Re₃N (space group No. 187) by GGA-PBEsol -> lowest optical-branch frequency at the BZ center (negative for an imaginary mode) 125.7 cm-1
tribromoborane (space group No. 176), under an applied pressure of 3 GPa by r²SCAN+D3(BJ) -> lowest optical-branch frequency at the BZ center (negative for an imaginary mode) 49.72 cm-1
TlSbTeO6 (space group P312) by r²SCAN -> lowest optical-branch frequency at the BZ center (negative for an imaginary mode) 46.27 cm-1, relative permittivity ε_r (electronic contribution, averaged over directions) 3.508, zero-frequency electronic refractive index (directional average) 1.873
Ta₅Rh (space group No. 123), biaxially strained by -1% in the (001) plane by HSE -> lowest optical-branch frequency at the BZ center (negative for an imaginary mode) 77.61 cm-1
CdGeAsSb (space group No. 9), (100) in-plane biaxial strain of +2%, no out-of-plane cell relaxation by GGA-PBEsol -> lowest optical-branch frequency at the BZ center (negative for an imaginary mode) 39.91 cm-1
MnSi2 (space group P6422), on the lattice of VSi2 by HSE (remark: doubtful) -> lowest optical-branch frequency at the BZ center (negative for an imaginary mode) 60.89 cm-1
TiMoCu (space group No. 129) by GGA-PBEsol -> lowest optical-branch frequency at the BZ center (negative for an imaginary mode) 119.0 cm-1, basal-plane resistivity due to electron-phonon scattering at 300 K 10.76 μΩ-cm, ρ_c (phonon-limited, 300 K) 18.54 μΩ-cm, e-ph coupling constant 0.255, electron mean free path (EMFP) at 300 K 9.950 nm
PtNi (space group No. 166), biaxially strained by -1% in the (112̄0) plane by r²SCAN -> lowest optical-branch frequency at the BZ center (negative for an imaginary mode) 132.3 cm-1